Calculated properties

Ti2Lu2O7 [C2/m, monoclinic], holes by HSE06 + spin-orbit coupling → Seebeck coefficient at 900 K and a carrier concentration of 1e+18 cm⁻³ 826 μV K⁻¹, Seebeck coefficient at 900 K and a carrier concentration of 1e+19 cm⁻³ 628 μV K⁻¹, Seebeck coefficient at 900 K and a carrier concentration of 1e+20 cm⁻³ 430 μV K⁻¹, Seebeck coefficient at 900 K and a carrier concentration of 1e+21 cm⁻³ 237 μV K⁻¹
Ba3SiO [Imma, orthorhombic], holes by HSE06 + spin-orbit coupling → Seebeck coefficient at 900 K and a carrier concentration of 1e+18 cm⁻³ 22 μV K⁻¹, Seebeck coefficient at 900 K and a carrier concentration of 1e+19 cm⁻³ 219 μV K⁻¹, Seebeck coefficient at 900 K and a carrier concentration of 1e+20 cm⁻³ 230 μV K⁻¹, Seebeck coefficient at 900 K and a carrier concentration of 1e+21 cm⁻³ 122 μV K⁻¹
BiB3O6 [Pca21], electrons by r2SCAN + spin-orbit coupling → Seebeck coefficient at 900 K and a carrier concentration of 1e+18 cm⁻³ -728 μV K⁻¹, Seebeck coefficient at 900 K and a carrier concentration of 1e+19 cm⁻³ -529 μV K⁻¹, Seebeck coefficient at 900 K and a carrier concentration of 1e+20 cm⁻³ -332 μV K⁻¹, Seebeck coefficient at 900 K and a carrier concentration of 1e+21 cm⁻³ -147 μV K⁻¹
51R-SiC [R3m], electrons by HSE06 + spin-orbit coupling → Seebeck coefficient at 900 K and a carrier concentration of 1e+18 cm⁻³ -574 μV K⁻¹, Seebeck coefficient at 900 K and a carrier concentration of 1e+19 cm⁻³ -376 μV K⁻¹, Seebeck coefficient at 900 K and a carrier concentration of 1e+20 cm⁻³ -190 μV K⁻¹, Seebeck coefficient at 900 K and a carrier concentration of 1e+21 cm⁻³ -107 μV K⁻¹
SrAg2O4 [I41/a], holes by HSE06 + spin-orbit coupling (remark: The holes are so heavy that they may hop rather than move in bands, which the calculation assumes) → Seebeck coefficient at 900 K and a carrier concentration of 1e+18 cm⁻³ 879 μV K⁻¹, Seebeck coefficient at 900 K and a carrier concentration of 1e+19 cm⁻³ 680 μV K⁻¹, Seebeck coefficient at 900 K and a carrier concentration of 1e+20 cm⁻³ 482 μV K⁻¹, Seebeck coefficient at 900 K and a carrier concentration of 1e+21 cm⁻³ 285 μV K⁻¹
Sb2TeSe2 [R-3m, rhombohedral], electrons in the conduction band by HSE06 + spin-orbit coupling → Seebeck coefficient at 900 K and a carrier concentration of 1e+18 cm⁻³ -134 μV K⁻¹
NiCaF6 [R-3, rhombohedral], holes by HSE06 + spin-orbit coupling (remark: The holes are so heavy that they may hop rather than move in bands, which the calculation assumes) → Seebeck coefficient at 900 K and a carrier concentration of 1e+18 cm⁻³ 913 μV K⁻¹, Seebeck coefficient at 900 K and a carrier concentration of 1e+19 cm⁻³ 714 μV K⁻¹, Seebeck coefficient at 900 K and a carrier concentration of 1e+20 cm⁻³ 516 μV K⁻¹, Seebeck coefficient at 900 K and a carrier concentration of 1e+21 cm⁻³ 317 μV K⁻¹
Sn2Mg2Ba [P4/nmm, tetragonal], holes by r2SCAN + spin-orbit coupling (remark: The undoped crystal's own electrons and holes change the coefficient by 10 μV/K or more up to 10²¹ per cm³ at 300 K, up to 10²¹ at 600 K and up to 10²¹ at 900 K, and the second set's often at heavier doping and lower temperature too. Those values, of which some even have their sign reversed, hang on the overlap, and on giving electrons and holes the same relaxation time. r2SCAN can close a real gap. HSE06 gives these bands no gap) → Seebeck coefficient at 900 K and a carrier concentration of 1e+20 cm⁻³ -1 μV K⁻¹, Seebeck coefficient at 900 K and a carrier concentration of 1e+21 cm⁻³ -12 μV K⁻¹
δ-Sb2Te, electrons in the conduction band by r2SCAN + spin-orbit coupling (remark: The undoped crystal's own electrons and holes change the coefficient by 10 μV/K or more up to 10¹⁹ per cm³ at 300 K, up to 10²⁰ at 600 K and up to 10²⁰ at 900 K, and the second set's often at heavier doping and lower temperature too. Those values, of which some even have their sign reversed, hang on the gap, and on giving electrons and holes the same relaxation time. r2SCAN can close a real gap) → Seebeck coefficient at 900 K and a carrier concentration of 1e+18 cm⁻³ -17 μV K⁻¹, Seebeck coefficient at 900 K and a carrier concentration of 1e+19 cm⁻³ -25 μV K⁻¹, Seebeck coefficient at 900 K and a carrier concentration of 1e+20 cm⁻³ -95 μV K⁻¹
SrGeO4H2 [I-42d, tetragonal], holes by HSE06 + spin-orbit coupling (remark: The holes are so heavy that they may hop rather than move in bands, which the calculation assumes) → Seebeck coefficient at 900 K and a carrier concentration of 1e+18 cm⁻³ 897 μV K⁻¹, Seebeck coefficient at 900 K and a carrier concentration of 1e+19 cm⁻³ 698 μV K⁻¹, Seebeck coefficient at 900 K and a carrier concentration of 1e+20 cm⁻³ 500 μV K⁻¹, Seebeck coefficient at 900 K and a carrier concentration of 1e+21 cm⁻³ 302 μV K⁻¹
NiNbB2 [Pnma, orthorhombic], holes by r2SCAN + spin-orbit coupling (remark: The undoped crystal's own electrons and holes change the coefficient by 10 μV/K or more up to 10²¹ per cm³ at 300 K, up to 10²¹ at 600 K and up to 10²¹ at 900 K, and the second set's often at heavier doping and lower temperature too. Those values, of which some even have their sign reversed, hang on the overlap, and on giving electrons and holes the same relaxation time. r2SCAN can close a real gap) → Seebeck coefficient at 900 K and a carrier concentration of 1e+18 cm⁻³ -5 μV K⁻¹, Seebeck coefficient at 900 K and a carrier concentration of 1e+19 cm⁻³ -5 μV K⁻¹, Seebeck coefficient at 900 K and a carrier concentration of 1e+20 cm⁻³ -5 μV K⁻¹, Seebeck coefficient at 900 K and a carrier concentration of 1e+21 cm⁻³ -2 μV K⁻¹
RuSbAs [Pmn21, orthorhombic], holes by HSE06 + spin-orbit coupling → Seebeck coefficient at 900 K and a carrier concentration of 1e+18 cm⁻³ 232 μV K⁻¹, Seebeck coefficient at 900 K and a carrier concentration of 1e+19 cm⁻³ 516 μV K⁻¹, Seebeck coefficient at 900 K and a carrier concentration of 1e+20 cm⁻³ 361 μV K⁻¹, Seebeck coefficient at 900 K and a carrier concentration of 1e+21 cm⁻³ 182 μV K⁻¹